Simulation summary

Within r²SCAN-L, Cu3AsS4 (space group P-43m) is found to have a density of states within about 0.4 eV of the Fermi level of 0.388 states/eV per atom. The (110) surface of LiAuS2 (space group C2/m) (12.6 Å film) was studied in LDA (remark: doubtful: it includes the strain energy of another functional's geometry), where its surface energy equals 1.33 J/m2. Within LDA, the (010) surface plane of CsClF2 (space group #58) (7.6 Å film) is found to have a calculated smallest direct gap of 3.976 eV. the scandium sulfide Sc2S3 (space group #167) was studied in PET-MAD-S 1.6+D3(BJ) (machine-learned potential), where its volume equals 21.0 Å³/atom. A gallium dopant on a germanium site (Ga_Ge) (site 3 of 7) in Sn7Ge7Si2 (space group #156) (1 in 21) was studied in r²SCAN+rVV10, where its substitution energy equals 0.08 eV. A 2D form of manganese chromium oxide MnCr2O8 (space group #147) (2 layers) was studied in r²SCAN+rVV10, where its electron affinity equals 7.16 eV. The (101) surface plane of calcium lanthanum cobalt arsenide CaLaCo4As4 (space group #123) (3.7 Å film) was studied in PBEsol, where its net moment equals 0.25 μB/atom. The (100) surface plane of copper manganese bismuth selenide CuMnBiSe3 (space group #11) (15.1 Å film) was studied in r²SCAN+rVV10 (remark: not the ground state), where its calculated band gap equals 0.21 eV. Within r²SCAN+rVV10+SOC, neutral antisite yttrium on the bismuth sublattice (Y_Bi) in Y2Ge2Bi (space group #127) (30-atom cell, from the pure elements) is found to have a defect formation energy of -1.53 eV. Within r²SCAN+D3(BJ), PbIn2GeTe2 (space group #8) is found to have an energy of mixing from InGeTe and InPbTe in the R-3m structure of -4.512 meV/atom. Within HSE12, the (100) surface plane of indium gallium nitride InGaN2 (space group #26) (8.3 Å film) is found to have an ionization energy of 6.11 eV. Within HISS, the (110) surface plane of Ru-Rh-Al compound Ru4RhAl5 (space group #83) (9.4 Å film) is found to have a density of states within about 0.2 eV of the Fermi level of 0.389 states/eV per atom. the lanthanum bismuth telluride La4Bi3Te (space group #139) was studied in r2SCAN, where its density of states within about 0.4 eV of the Fermi level equals 0.340 states/eV per atom. the Ni-Cu compound Ni3Cu7 (space group #12) was studied in HSE06 (remark: doubtful: it includes the strain energy of another functional's geometry), where its energy of formation equals 0.09 eV/atom. The (10-10) surface plane of La-Pd-Hg compound LaPdHg (space group #189) (20.0 Å film) was studied in HSE06, where its density of states within about 0.2 eV of the Fermi level equals 0.619 states/eV per atom. Within TASK, the Y-Rh-Sn compound Y2RhSn (space group #11) is found to have a calculated band gap of 0.00 eV.